DFT results

LiAl (lithium aluminide), (110) surface slab, ~11 Å thick, outermost Li replaced by Ag by DFT-PBE → mean distance to the nearest neighbour 2.717 Å, height between the outermost atoms 9.268 Å, distance from a replaced site to the nearest atom of the rest of the film 2.668 Å
ilmenite-type zinc metagermanate(11-20) surface, slab thickness = 5.0 Å by DFT-PBE → mean distance to the nearest neighbour 1.880 Å, distance between the film's outermost nuclei 4.287 Å, shortest distance between two atoms 1.815 Å
CaMg (Cmmm), (100) surface, 3.9 Å film by DFT-PBE → mean distance to the nearest neighbour 3.340 Å, distance between the film's outermost nuclei 2.720 Å, shortest distance between two atoms 3.136 Å
ordered CuGa0.5Al0.5O2(11-20) surface (P-3m1), slab thickness = 5.9 Å by DFT-PBE → mean distance to the nearest neighbour 1.841 Å, distance between the film's outermost nuclei 4.735 Å, shortest distance between two atoms 1.780 Å
Al3Rh(110) surface (P4/mmm), slab thickness = 10.1 Å by DFT-PBE → mean distance to the nearest neighbour 2.629 Å, distance between the film's outermost nuclei 8.224 Å, shortest distance between two atoms 2.540 Å
RbF (rubidium fluoride) (Fm-3m), (001) facet, slab thickness = 8.2 Å by DFT (LDA) → mean distance to the nearest neighbour 2.711 Å, distance between the film's outermost nuclei 5.457 Å, shortest distance between two atoms 2.693 Å
CoNiPt2(110) surface (Pmmm), slab thickness = 4.4 Å by DFT-PBE → mean distance to the nearest neighbour 2.564 Å, distance between the film's outermost nuclei 2.200 Å, shortest distance between two atoms 2.520 Å
AgS3Ta(001) surface (Pnma), slab thickness = 6.1 Å by DFT-PBEsol → mean distance to the nearest neighbour 2.351 Å, distance between the film's outermost nuclei 4.148 Å, shortest distance between two atoms 2.237 Å
ordered Ga0.25Al0.75As(010) surface (Cm), slab thickness = 4.0 Å by DFT (LDA) → mean distance to the nearest neighbour 2.382 Å, distance between the film's outermost nuclei 2.505 Å, shortest distance between two atoms 2.369 Å
Au2In3Sn(11-20) surface (R3m), slab thickness = 4.6 Å by DFT-PBEsol → mean distance to the nearest neighbour 2.815 Å, distance between the film's outermost nuclei 2.603 Å, shortest distance between two atoms 2.801 Å
MoP2 (molybdenum diphosphide) (Cmc2_1), (010) facet, slab thickness = 16.7 Å by DFT-PBEsol → mean distance to the nearest neighbour 2.268 Å, distance between the film's outermost nuclei 15.66 Å, shortest distance between two atoms 2.153 Å
SrSi (strontium monosilicide), (100) surface slab, ~9 Å thick, outermost Sr replaced by Ca by DFT (LDA) → mean distance to the nearest neighbour 2.746 Å, height between the outermost atoms 6.787 Å, distance from a replaced site to the nearest atom of the rest of the film 2.997 Å
N5Sc3Y2(010) surface (Immm), slab thickness = 4.7 Å by DFT-PBEsol → mean distance to the nearest neighbour 2.156 Å, distance between the film's outermost nuclei 2.788 Å, shortest distance between two atoms 2.093 Å
CaGaN(100) surface (P4/nmm), slab thickness = 3.5 Å by DFT-PBEsol → mean distance to the nearest neighbour 1.947 Å, distance between the film's outermost nuclei 1.868 Å, shortest distance between two atoms 1.809 Å
CdSe (cadmium(II) selenide), (10-10) surface slab, ~15 Å thick, outermost Se replaced by Te by DFT-PBEsol → mean distance to the nearest neighbour 2.638 Å, height between the outermost atoms 13.61 Å, distance from a replaced site to the nearest atom of the rest of the film 2.687 Å
ordered AlAs0.5Sb0.5(11-20) surface (R3m), slab thickness = 6.3 Å by DFT-PBE → mean distance to the nearest neighbour 2.524 Å, distance between the film's outermost nuclei 4.943 Å, shortest distance between two atoms 2.451 Å
B1 magnesium telluride(001) surface, slab thickness = 17.9 Å by DFT (r2SCAN) → mean distance to the nearest neighbour 2.902 Å, distance between the film's outermost nuclei 15.15 Å, shortest distance between two atoms 2.819 Å
C3GeSi3Sn(11-20) surface (P3m1), slab thickness = 8.5 Å by DFT-PBE → mean distance to the nearest neighbour 1.957 Å, distance between the film's outermost nuclei 8.829 Å, shortest distance between two atoms 1.756 Å
Al3Zn2(010) surface (Immm), slab thickness = 14.2 Å by DFT-PBEsol → mean distance to the nearest neighbour 2.750 Å, distance between the film's outermost nuclei 12.52 Å, shortest distance between two atoms 2.724 Å
t-hafnium dioxide(100) surface, slab thickness = 5.4 Å by DFT-PBE (remark: doubtful) → mean distance to the nearest neighbour 2.084 Å, shortest distance between two atoms 2.055 Å
GaS (gallium monosulfide) (R-3m), ultrathin sheet, layer count 3 by PBE+D3(BJ) → mean distance to the nearest neighbour 2.344 Å, height between the outermost atoms 19.99 Å, mean spacing of the layers 7.684 Å
N2ScY(110) surface (P4/mmm), slab thickness = 14.2 Å by DFT-PBE → mean distance to the nearest neighbour 2.273 Å, distance between the film's outermost nuclei 11.94 Å, shortest distance between two atoms 2.142 Å
AuIn3Sn(010) surface (Cm), slab thickness = 7.0 Å by DFT-PBEsol → mean distance to the nearest neighbour 2.917 Å, distance between the film's outermost nuclei 5.300 Å, shortest distance between two atoms 2.815 Å
monoclinic gallia(100) surface, slab thickness = 6.0 Å by DFT (r2SCAN) → mean distance to the nearest neighbour 1.867 Å, distance between the film's outermost nuclei 4.090 Å, shortest distance between two atoms 1.853 Å